PrPtSb (P6₃mc, hexagonal) by r2SCAN => mean Bader effective charge Q_B of Pr 1.68 e, mean Bader effective charge Q_B of Pt -1.32 e, mean Bader effective charge Q_B of Sb -0.36 e
LiTaIrGa (F-43m, cubic) by r²SCAN shifted to the HSE06 gap => direct absorption coefficient at 589 nm 2.0 per μm, ideal solar cell efficiency η (thickness L = 0.5 μm, direct absorption) 13.0 %
Sc₅Co (C2/m, monoclinic) by r2SCAN (remark: metallic, and in good metals electrons carry most of the heat) => Pugh's ductility index (B/G) 1.58, longitudinal sound velocity v_L 5.58 km/s, speed of sound (transverse waves) 3.27 km/s, average acoustic velocity 3.63 km/s, characteristic Debye temperature Θ 386 K, minimum lattice thermal conductivity 0.86 W/m-K
Ba₂Pd₆BiP (Pmmn, orthorhombic) by r2SCAN => shortest Pd–P distance 2.27 angstrom, shortest Pd–Bi distance 2.74 angstrom, shortest Ba–Pd distance 3.26 angstrom